{"compound": "amorphous In-Zn mixed oxide with a molar In-to-Zn ratio of 1:5", "system": "Zn atom (bonded to 4 O; 2.92 Å from the defect) at an O vacancy (charge 0; the missing O was bonded to 1 In and 3 Zn; nearest metals Zn at 1.7 Å, Zn at 1.8 Å, Zn at 2.1 Å, In at 2.2 Å and Zn at 2.9 Å)", "method": "r²SCAN", "remark": "not checked against measurements; a learned potential made the glass; it may ionize in a larger cell; with the core hole its sign may differ", "Zn 1s XPS binding energy shift (initial-state approximation) referenced to the mean of all Zn sites in the defect-free film [eV]": 0.32, "ΔEB(Zn 1s, initial state) with respect to the same site in the defect-free cell [eV]": 0.14}
{"compound": "interstitial H in amorphous In-Ga-Zn oxide (In:Ga:Zn = 1:3:6)", "system": "154-atom sample no. 6, Fermi level at the conduction band minimum, against ½H2", "method": "r²SCAN", "remark": "a learned potential made the glass; not checked against measurements", "site-minimum formation energy, charge +1 [eV]": -0.80, "minimum E_form over sites (q = -1, non-hydride structures omitted at q = -1) [eV]": 0.74, "formation energy at the energetically preferred site for a hydroxyl beside a pair of trapped electrons, net charge -1 [eV]": 0.22}
{"compound": "bare W(110)", "system": "F atom (bonded to Si, and to W of the surface; F-Si 1.84 Å, F-surface W 2.12 Å; one of 2 alike) of intact adsorbed SiF4, coverage 0.88 per nm²", "method": "r2SCAN ΔSCF on r2SCAN+rVV10 geometries", "remark": "its lab check passed, but had no case like this; partly dissociated, with a bond stretched by over 18%; at best metastable, as a reacted form is lower", "F 1s BE (vs. EF, one-point calibration to experiment) [eV]": 684.76}
{"compound": "Y,Sc-codoped polar orthorhombic (Pca2_1) Hf0.5Zr0.5O2 with Y on 6.25% and Sc on 6.25% of the cation sites and compensating vacancies on 3.12% of the O sites", "system": "stress-free, one quasi-random Hf14Zr14Y2Sc2O62 cell, uniform polarization reversal with oxygen crossing the cation planes, through Pbcm", "method": "r2SCAN+rVV10", "remark": "the polar phase is strongly distorted", "mean anion displacement between the two polarization states, relative to the cations [Å]": 0.842, "path-averaged Z* per anion [e]": -2.00}
{"compound": "gas-phase dissociative electron attachment e⁻ + GaH(NMe2)2 → GaH(NMe2)⁻ + NMe2", "method": "PBE0-D3(BJ)//ωB97X-D3(BJ)", "remark": "not checked against measurements", "minimum energy thermochemically required for the reaction at 0 K [eV]": 1.78}
{"compound": "excess fluorine atom in a-Ta4N5", "system": "mean over cells", "method": "r²SCAN", "remark": "not checked against measurements; an unconverged hop may be higher; a learned potential made the glass", "zero-point correction to the activation energy of permeation (from F2 gas) [eV]": 0.02}
{"compound": "wurtzite gallium(III) nitride", "space_group": "P63mc, hexagonal", "system": "gold on the gallium site (AuGa), in its lowest form at each charge", "method": "r²SCAN", "remark": "not checked against measurements", "(+1/0) CTL above the VBM [eV]": 0.52, "∂(ε(+1/0) − E_VBM)/∂P [meV/GPa]": -1, "∂(E_CBM − ε(+1/0))/∂P [meV/GPa]": 37}
{"compound": "amorphous In-Ga-Zn oxide (In:Ga:Zn = 1:1:4)", "system": "Zn atom (neighbours O at 1.96, 1.98, 2.06 and 2.06 Å; nearest metal Zn at 3.08 Å; 2.13 Å from the defect) at an O vacancy (charge +2; the missing O was bonded to 1 In, 1 Ga and 2 Zn; nearest metals Zn at 1.7 Å, Zn at 2.1 Å, Ga at 2.3 Å, In at 2.7 Å and Zn at 3.1 Å)", "method": "r2SCAN ΔSCF", "remark": "not checked against measurements; a learned potential made the glass; without the cell's charged background, about 0.2 eV higher per unit of positive charge", "Zn 2p chemical shift in binding energy, referenced to the average of all Zn sites in the defect-free film [eV]": 0.56}
{"compound": "gaseous ReCl", "system": "name: rhenium monochloride", "method": "r2SCAN-D4//ωB97X-D3(BJ)", "remark": "not checked against measurements; includes a large, rough spin-orbit shift; a ground state's spin is unsure", "vertical ionisation energy (VIE) [eV]": 7.68, "adiabatic IP [eV]": 7.66, "electron affinity (vertical) [eV]": 1.37, "adiabatic electron affinity [eV]": 1.59}
{"compound": "two-atom system of uncharged Al and Cd in free space", "system": "lowest electronic state found, head-on collision, by centre-of-mass energy", "method": "scalar-relativistic CCSD(T)", "remark": "not checked against measurements", "internuclear separation at closest approach for E = 1000 eV [Å]": 0.529, "internuclear separation at closest approach for E = 3000 eV [Å]": 0.3576}
{"compound": "hafnon (hafnium orthosilicate)", "system": "boron on the silicon site (BSi)", "method": "DD-RSH-CAM", "dNN(B–O) at q = 0 [Å]": 1.44, "B off-site displacement, q = 0 [Å]": 0.22, "dNN(B–O) at q = -1 [Å]": 1.49, "B off-site displacement, q = -1 [Å]": 0.01}
{"compound": "hybrid organosilica glass (SiCOH) with CH2 substituted for one in four bridging oxygens (simulation cell Si32C16O48H32)", "system": "one HCl molecule, at one cell's bottleneck, in a ring of 9 Si, 3 C and 6 O atoms, centred 0.81 Å from the nearest atom of the undisturbed glass, closest contact H to O 1.61 Å", "method": "r2SCAN+rVV10", "remark": "not checked against measurements; the glass is a bond-switching model; the top is approximate, as no saddle converged", "gas permeation barrier, taken as the maximum insertion energy along the easiest path through the glass with respect to the free gas [eV]": 1.05, "migration energy Em (deepest site to the peak of the lowest-barrier path across the glass) [eV]": 1.53, "change in the permeation barrier due to zero-point motion [eV]": 0.07}
{"compound": "gaseous AlCl3(PH3)", "system": "name: trichloro(phosphine)aluminium", "method": "binary-encounter-Bethe (BEB) theory on Hartree-Fock orbitals with an ωB97M-V threshold", "remark": "not checked against measurements", "electron-impact total ionization cross section (TICS) at 12 eV [Å²]": 0.241, "electron-impact total ionization cross section (TICS) at 15 eV [Å²]": 2.14, "electron-impact total ionization cross section (TICS) at 20 eV [Å²]": 6.27, "electron-impact total ionization cross section (TICS) at 30 eV [Å²]": 11.7, "electron-impact total ionization cross section (TICS) at 50 eV [Å²]": 15.7, "electron-impact total ionization cross section (TICS) at 70 eV [Å²]": 16.3}
{"compound": "two-atom system of uncharged Na and Cs in free space", "system": "lowest electronic state found, classical scattering by the repulsive part of the potential, Cs striking Na at rest, by laboratory energy", "method": "scalar-relativistic r2SCAN", "remark": "not checked against measurements; the basis may hold a barely bound electron too tightly", "−(1/N)(dE/dx)_n at E = 20343 eV [eV Å²]": 2700}
{"compound": "the Mo-terminated A15 Mo3Al(001) / 7 atomic planes of Ta-terminated rock-salt TaN(111) / Mo-terminated A15 Mo3Al(001) junction", "system": "listed from the bottom up, matched at 5:15:5 surface cells, strained by up to 2.1%, each crystal's close-packed rows turned from the last one's by 13° then 13°", "method": "r²SCAN", "remark": "an idealized interface; a lower structure may exist", "d_interlayer (bottom Mo3Al/TaN) [Å]": 1.83, "shortest Al-Ta contact at the bottom TaN-on-Mo3Al interface [Å]": 2.74, "shortest Mo-N contact at the bottom TaN-on-Mo3Al interface [Å]": 3.26, "shortest Mo-Ta contact at the bottom TaN-on-Mo3Al interface [Å]": 2.39}
{"compound": "H/Si(001)-(2×1) (fully covered apart from the reacting sites)", "system": "band of the scissor of SbH2 bonded to Ge (one mode per cell) at the reacting site after the step SbH3(g) → SbH2* + H* (at the two atoms of one dimer (bare Ge and bare Ge)), 2.4 nm² cell", "method": "PBEsol", "remark": "not checked against measurements; the product may have lower forms; rough, from few k-points", "IR intensity per cell summed over both in-plane directions [km/mol]": 40}
{"compound": "gas-phase ion-pair formation e⁻ + Ni(C2Me2)(CO)3 → Ni(CO)3⁻ + MeC≡CMe⁺ + e⁻", "system": "C2Me2: 2-butyne", "method": "r2SCAN-D4//ωB97X-D3(BJ)", "remark": "not checked against measurements; the double hybrid and the other functionals disagree", "minimum energy thermochemically required for the reaction at 0 K [eV]": 8.30}
{"compound": "Al-terminated θ-CuAl2(110) with one adsorbed Cu atom per cell", "system": "cut with its top layer 1.35 Å above the next (Al) layer, termination variant 1, 163 Å² surface cell", "method": "PBEsol + Boltzmann transport", "remark": "the same calculation in r2SCAN missed its lab check on pure metals", "complement of the specularity parameter, 1 - p (0 for specular scattering)": 0.388, "excess resistivity × film thickness per surface, thick-film limit, mean over current directions [μΩ cm nm]": 4.85, "(ρ − ρ_bulk)·d per surface of a thick film, current parallel to [001] [μΩ cm nm]": 4.06, "(ρ − ρ_bulk)·d per surface of a thick film, current parallel to [1-10] [μΩ cm nm]": 5.65, "defect cross-section for diffuse scattering [Å²]": 2.0, "increase in ρt over the clean surface, normalized to 1 defect per nm² [μΩ cm nm]": 0.25}
{"compound": "gas-phase reaction CH3NHCCH → CH3NCCH + H", "method": "RPBE//PBE0-D3(BJ)", "remark": "not checked against measurements", "molar reaction enthalpy at 298 K [kJ mol⁻¹]": 305.0}
{"compound": "antipolar orthorhombic (Pbca) ZrO2 doped with 6.25 cat.% Ce", "system": "clamped to the polar phase's (001) plane at +1% biaxial strain, in its own lowest orientation, one quasi-random Zr30Ce2O64 cell", "method": "r2SCAN+rVV10", "remark": "not checked against measurements", "theoretical energy band gap (counting any defect levels) [eV]": 2.49}
{"compound": "product complex of the gas-phase ligand exchange TiCl4 + Al(N(CH3)2)3 → Ti(N(CH3)2)Cl3 + Al(N(CH3)2)2Cl", "system": "singlet", "method": "ωB97X-D3(BJ)", "entropy change from the isolated reactants at 298 K and 1 bar [J/(mol K)]": -177.4, "Ti–N bond length (additional bond between the reactants) [Å]": 2.07, "Mayer bond order of the extra titanium–nitrogen bond connecting the two reactant fragments": 0.66, "Cl–Al bond length (additional bond between the reactants) [Å]": 2.20, "Mayer bond order of the extra chlorine–aluminum bond connecting the two reactant fragments": 0.78, "Hirshfeld charge of the first reactant fragment [e]": -0.30}
{"compound": "As2Se3", "space_group": "C2/m", "system": "Si on As's site, on the 4i site with 6 Se neighbours at a mean 2.68 Å", "method": "r2SCAN+rVV10 with HSE06 band edges + a hydrogenic model with r2SCAN's band mass", "remark": "this method missed its lab check", "(+1/0) CTL above the VBM [eV]": 1.06, "(+1/0) CTL below the CBM [eV]": 0.00}
{"compound": "a-InGaZnO (In:Ga:Zn = 10:1:1)", "system": "O atom (bonded to 3 In and 1 Zn; 3.04 Å from the defect) at interstitial H (charge -1; as H on metal; nearest metals In at 1.7 Å, In at 2.2 Å, Zn at 2.3 Å, Zn at 3.4 Å and In at 3.5 Å)", "method": "LAK on r2SCAN geometries", "remark": "such values missed their lab check; a learned potential made the glass; usually not the lowest form at this charge; includes a lasting rearrangement of the glass", "C_Q (e²qQ/h) of ¹⁷O [MHz]": 1.78}
{"compound": "cassiterite (stannic oxide)", "system": "aluminum on the tin site (AlSn), in its lowest form at each charge", "method": "DD-r2SCAN", "remark": "not checked against measurements", "(+1/0) CTL above the VBM [eV]": 0.91, "∂(ε(+1/0) − E_VBM)/∂P [meV/GPa]": -10, "∂(E_CBM − ε(+1/0))/∂P [meV/GPa]": 64}
{"compound": "amorphous HfO2 slab with a coverage of 6.7 OH nm⁻², holding the Ru(dmbd)(CO)2 fragment left when Ru(dmbd)(CO)3 loses CO", "system": "reaction Ru(dmbd)(CO)2* + H2 → RuH(CO)2(dmbd·H)* (and then RuC8H12O2 leaves to the gas), 1.19 nm² cell, gas at 10 Pa", "method": "transition-state theory on optB88-vdW//r2SCAN+rVV10", "remark": "not checked against measurements; one patch of a glass that a learned potential made; the precursor's own reaction is doubtful; the saddle may be that of another motion", "lg(k/s⁻¹) for the reaction starting from the adsorbed state, 250 °C": 6.3}
{"compound": "polar o-HfO2 co-doped on the cation sublattice with Si (3.12%) and Sn (3.12%)", "system": "stress-free, one quasi-random Hf30SiSnO64 cell, single domain, axis 1 the long one and 3 along the polarization as counted from fluorite", "method": "HSE06", "remark": "not checked against measurements", "piezoelectric strain constant d33 [pm/V]": -3.1, "piezoelectric strain constant d31 [pm/V]": -9.6, "piezoelectric strain constant d32 [pm/V]": -0.8, "piezoelectric strain constant d15 [pm/V]": -10.4, "piezoelectric strain constant d24 [pm/V]": 6.9, "thin-film piezoelectric coefficient d33,f along c, substrate-clamped [pm/V]": -4.77}
{"compound": "dehydrated a-SiO2 (1.4 free OH nm⁻², strained and exposed Si)", "system": "SiH3Cl adsorbed, 1.45 nm² cell, gas at 10 Pa", "method": "transition-state theory on optB88-vdW//r2SCAN+rVV10", "remark": "not checked against measurements; one patch of a glass that a learned potential made; the slab has a lower form", "log10 of the equilibrium fractional coverage by the intact molecule at 250 °C, ignoring reactions": -7.0}
{"compound": "Ta(C2H5)Br4(ads) → TaBr4(ads) + C2H5(ads) on Al3Ta(110) with Al termination", "method": "r2SCAN+rVV10//rev-vdW-DF2", "remark": "the same calculation in rev-vdW-DF2 missed its lab check; the barrier may be too low, as DFT didn't follow the whole path", "intrinsic activation energy of the surface step, from the adsorbed reactant [eV]": 0.47}
{"compound": "clean Ru(0001)", "system": "inhibitor layer of hexanethiol (bound by HexSH → C6H13S* + ½ H2), 1.57 nm² cell", "method": "RPBE//r2SCAN+rVV10", "remark": "r2SCAN+rVV10 missed its lab check on layers' densities and losses", "stepwise reaction energy per added molecule for a coverage increase from 0 to 0.6 molecules/nm² [eV]": -1.26, "stepwise reaction energy per added molecule for a coverage increase from 0.6 to 1.3 molecules/nm² [eV]": -1.18, "stepwise reaction energy per added molecule for a coverage increase from 1.3 to 1.9 molecules/nm² [eV]": -1.17, "stepwise reaction energy per added molecule for a coverage increase from 1.9 to 2.5 molecules/nm² [eV]": -0.63, "stepwise reaction energy per added molecule for a coverage increase from 2.5 to 3.2 molecules/nm² [eV]": -1.16, "stepwise reaction energy per added molecule for a coverage increase from 3.2 to 3.8 molecules/nm² [eV]": -1.73}
{"compound": "amorphous In-Ga mixed oxide with a molar In-to-Ga ratio of 1:1", "system": "O atom (bonded to 1 In and 2 Ga; 3.39 Å from the defect) at an O vacancy holding one H (charge -1; as H on metal; the missing O was bonded to 3 In; nearest metals In at 1.7 Å, In at 1.9 Å, In at 2.4 Å, Ga at 3.4 Å and In at 3.4 Å)", "method": "LAK on r2SCAN geometries", "remark": "such values missed their lab check; a learned potential made the glass; metals trap two of the electrons, and in HSE06 such forms are almost never as stable as charge +1", "C_Q (e²qQ/h) of ¹⁷O [MHz]": 5.01}
{"compound": "wurtzite AlN", "space_group": "P63mc", "system": "B on Al's site next to a vacancy of N, in its lowest form at each charge", "method": "HSE06", "remark": "not checked against measurements", "(+1/0) CTL above the VBM [eV]": 4.63, "∂(ε(+1/0) − E_VBM)/∂P [meV/GPa]": -1, "∂(E_CBM − ε(+1/0))/∂P [meV/GPa]": 45}
{"compound": "the gas-phase dissociation ScCl3 → ScCl2 + Cl", "method": "PBE0-D3(BJ)//ωB97X-D3(BJ)", "remark": "not checked against measurements", "D_0 [eV]": 5.20}